Crystal & Space group & System & Functional & Remark & Gallium-69 contact hyperfine constant [MHz] & b(⁶⁹Ga) (axial hf term, A∥ = a + 2b) [MHz] \\
\hline
zinc blende GaAs & F$\bar{4}$3m & complex formed by a gallium vacancy defect and selenium replacing arsenic, charge 0, spin 1, about Cs symmetry, nucleus: Ga with 4 As at 2.46 to 2.48 Å, 4.52 Å from the atom with the most spin, mean of 2 alike & PBEsol on HSE06 geometries & the ground state is unsure; the isotropic part lacks core polarization & 17.4 & 3.50 \\
beta-Ga$_{2}$O$_{3}$ & - & complex formed by lithium replacing gallium and iron replacing gallium, charge 0, spin 5/2, on the Ga site with 4 O at a mean 1.84 Å and the Ga site with 6 O at a mean 2.00 Å, about C1 symmetry, nucleus: Ga with 6 O at 1.92 to 2.09 Å, 5.61 Å from the atom with the most spin & PBEsol on HSE06 geometries & not a gapped ground state in this method; the isotropic part lacks core polarization & -12.3 & -0.17 \\
hexagonal GaN & - & complex formed by zinc replacing gallium and zinc replacing gallium, charge -1, spin 1/2, about Cs symmetry, nucleus: Ga with 4 N at 1.92 to 1.95 Å, 3.7 Å from the atom with the most spin, mean of 2 alike & r²SCAN on HSE06 geometries & the isotropic part lacks core polarization; in a test radical the isotropic part was over 25% off the all-electron value & -21.9 & 0.42 \\
zinc-blende GaP & F-43m & Os on Ga's site, charge 0, spin 1/2, about C3v symmetry, nucleus: Ga with 4 P at 2.36 to 2.37 Å, 3.93 Å from the atom with the most spin, mean of 3 alike & PBEsol on HSE06 geometries & the isotropic part lacks core polarization & 216 & 8.15 \\
4H-SiC & P6$_{3}$mc & complex formed by gallium replacing silicon and carbon on the silicon site, 4H polytype, charge 0, spin 1/2, on the hexagonal site of Si and the quasi-cubic site of Si, about Cs symmetry, nucleus: Ga with 4 C at 1.97 to 2.20 Å, part of the defect, 2.2 Å from the atom with the most spin & DD-PBE0 on HSE06 geometries & the isotropic part lacks core polarization & -145 & 31.6 \\
m-ZrO$_{2}$ & - & complex formed by gallium replacing zirconium and carbon replacing oxygen, charge 0, spin 1/2, on the O site with 3 Zr at a mean 2.09 Å, about C1 symmetry, nucleus: Ga with 3 O at 1.86 to 1.99 Å and 1 C at 1.92 Å, part of the defect, 1.92 Å from the atom with the most spin & hybrid DFT (HSE06) & this charge is never the stable one; the isotropic part lacks core polarization & -145 & 6.12 \\